According to SG4, Ta3In in P4/mmm has an electronic density of states near the Fermi level (within about 0.4 eV) of 0.574 states/eV per atom.
At the SG4 level, intermetallic MoAl₅ in P6₃22 shows an electronic density of states near the Fermi level (within about 0.4 eV) of 0.202 states/eV per atom.
At the optB88-vdW level, Zr3FeAl3Si2 in P-62m shows an electronic density of states near the Fermi level (within about 0.4 eV) of 0.641 states/eV per atom.
At the optB88-vdW level, Au substituting for Pt in RhPtSi in F-43m (1 in 8) shows an electronic density of states near the Fermi level (within about 0.4 eV) of 0.313 states/eV per atom.
According to DFT (PBEsol), cobalt aluminum silicide (Co₆AlSi) in P4/mmm has an electronic density of states near the Fermi level (within about 0.4 eV) of 1.251 states/eV per atom, a spin polarization near E_F of -49.90 % and a maximum spin magnetic moment on a single atom of 1.552 Bohr magnetons.
At the hybrid DFT (HSE06) level, Hf on the Np site (Hf_{Np}) in neptunium silicide (NpSi₃) in P4/mmm (substitution level 1/8) shows an electronic density of states near the Fermi level (within about 0.4 eV) of 0.410 states/eV per atom, a spin polarization near E_F of 4.89 % and a maximum spin magnetic moment on a single atom of 3.131 Bohr magnetons.
According to r2SCAN+SOC, iridium platinum germanide (IrPtGe₂) in P2₁/m has an electronic density of states near the Fermi level (within about 0.4 eV) of 0.185 states/eV per atom.
At the DFT (LDA) level, Cl substituting for Se in CaYSe2 in R-3m (1 in 14) shows an electronic density of states near the Fermi level (within about 0.4 eV) of 0.383 states/eV per atom.
According to DFT (r2SCAN), strontium calcium yttrium oxide (Sr₃CaY₂O₆) in Cm has an electronic density of states near the Fermi level (within about 0.4 eV) of 0.215 states/eV per atom and a formation energy referenced to the P3̄m1 phases of Ca₂YO₃ and Sr₂YO₃ of 10.83 meV per atom.
At the rMS-RPBEl level, a neutral As monovacancy (V_{As}) in calcium lanthanum palladium arsenide (CaLaPd₂As₂) in P3̄m1 (supercell of 24 atoms) (remark: doubtful) shows an electronic density of states near the Fermi level (within about 0.4 eV) of 0.319 states/eV per atom.
At the hybrid DFT (HSE06) level, Cd substituting for Cu (site 1 of 2) in NiCu3O6 in Cmmm (1 in 9) shows an electronic density of states near the Fermi level (within about 0.4 eV) of 0.019 states/eV per atom, a M_tot per cell of 10 Bohr magnetons and a maximum spin magnetic moment on a single atom of 1.046 Bohr magnetons.
At the DFT (r2SCAN) level, intermetallic Ti₄CoAg₃ in P4/mmm shows an electronic density of states near the Fermi level (within about 0.4 eV) of 0.921 states/eV per atom, a spin polarization near E_F of 25.08 % and a maximum spin magnetic moment on a single atom of 1.332 Bohr magnetons.
According to r2SCAN+SOC, a neutral Y monovacancy (V_{Y}) in intermetallic Y₄Bi₃ in I4̄3d (supercell of 28 atoms) has an electronic density of states near the Fermi level (within about 0.4 eV) of 0.850 states/eV per atom.
At the HSE12 level, diplatinum silicide in I4/mmm (remark: doubtful) shows an electronic density of states near the Fermi level (within about 0.4 eV) of 0.193 states/eV per atom.
According to AM05, a neutral Al-on-Ag antisite in Ti2AgAl3 in P3m1 (24-atom cell) has an electronic density of states near the Fermi level (within about 0.4 eV) of 0.716 states/eV per atom.
At the GAM level, P on the Se site (P_{Se}) in a sheet of Ta₂PtS₄Se₂ (substitution level 1/10) shows an electronic density of states near the Fermi level (within about 0.4 eV) of 0.144 states/eV per atom.
According to DFT (PBEsol), a nanosheet of hafnium tantalum selenide (Hf₂TaSe₆) (remark: doubtful) has an electronic density of states near the Fermi level (within about 0.4 eV) of 0.370 states/eV per atom.
According to r2SCAN+D3(BJ)-ATM, N on the O site (N_{O}) (next to 2 V and 1 W) in tungsten vanadium oxide (WVO₄) in I4₁md (with 4.17% nitrogen) has an electronic density of states near the Fermi level (within about 0.4 eV) of 0.345 states/eV per atom.
According to DFT (r2SCAN), Sc on the Ca site (Sc_{Ca}) in calcium copper oxide (CaCu₂O₃) in Pmmn (substitution level 1/8) has an electronic density of states near the Fermi level (within about 0.4 eV) of 0.292 states/eV per atom.
According to DFT (LDA), Sn substituting for Ni in Ti2Ni in Fd-3m (1 in 8) has an electronic density of states near the Fermi level (within about 0.4 eV) of 1.431 states/eV per atom.
At the HSE12 level, intermetallic Mg₂NiGa₃ in Cmcm shows an electronic density of states near the Fermi level (within about 0.4 eV) of 0.249 states/eV per atom.
According to optPBE-vdW, Pd on the Pt site (Pd_{Pt}) (site 3 of 4) in intermetallic Fe₂CoPt₃ in P4/mmm (with 8.33% palladium) has an electronic density of states near the Fermi level (within about 0.4 eV) of 0.936 states/eV per atom, a spin polarization near E_F of -42.86 %, a M_tot per cell of 34.05 Bohr magnetons and a maximum spin magnetic moment on a single atom of 2.834 Bohr magnetons.
At the hybrid DFT (HSE06) level, Ba2MnReO6 in I4/mmm shows an electronic density of states near the Fermi level (within about 0.4 eV) of 0.075 states/eV per atom, a spin polarization near E_F of -50.15 % and a maximum spin magnetic moment on a single atom of 4.272 Bohr magnetons.
At the SCAN+rVV10 level, W substituting for Mo (next to 3 C and 3 N) in Mo3RuC2N2 in P-3m1 (1 in 12) shows an electronic density of states near the Fermi level (within about 0.4 eV) of 0.524 states/eV per atom.
At the DFT (PBEsol) level, scandium zirconium nitride (ScZr₅N₆) in C2/m shows an electronic density of states near the Fermi level (within about 0.4 eV) of 0.303 states/eV per atom.
At the DFT (LDA) level, a neutral Zr monovacancy (V_{Zr}) (next to 2 In and 10 Zr) in intermetallic Zr₇In in Fm3̄m (supercell of 32 atoms) shows an electronic density of states near the Fermi level (within about 0.4 eV) of 1.424 states/eV per atom.
At the HSE06+D3(BJ) level, the neutral Se self-interstitial (Seᵢ) in ZrHf₃Se₆Te₂ in P2/m (supercell of 24 atoms) shows an electronic density of states near the Fermi level (within about 0.4 eV) of 0.048 states/eV per atom.
At the rev-vdW-DF2 level, hafnium zirconium titanium nitride (Hf₂ZrTiN₄) in P3m1 shows an electronic density of states near the Fermi level (within about 0.4 eV) of 0.289 states/eV per atom.
At the DFT (PBEsol) level, a neutral Si-on-Mg antisite in Mg2Pt4AlSi3 in P-4m2 (40-atom cell) shows an electronic density of states near the Fermi level (within about 0.4 eV) of 0.397 states/eV per atom.
At the HISS level, Al on the Ga site (Al_{Ga}) in copper gallium germanide (CuGaGe) in F4̄3m (substitution level 1/8) shows an electronic density of states near the Fermi level (within about 0.4 eV) of 0.275 states/eV per atom.
At the DFT (LDA) level, the neutral Ca self-interstitial (Caᵢ) in calcium lanthanum telluride (CaLa₆Te₈) in I4/mmm (supercell of 30 atoms) shows an electronic density of states near the Fermi level (within about 0.4 eV) of 0.577 states/eV per atom.
According to DFT (r2SCAN), Pt on the Pd site (Pt_{Pd}) (next to 10 Cu and 2 Pd) in intermetallic Pd₅Cu₇ in C2/m (with 6.67% platinum) has an electronic density of states near the Fermi level (within about 0.4 eV) of 0.480 states/eV per atom.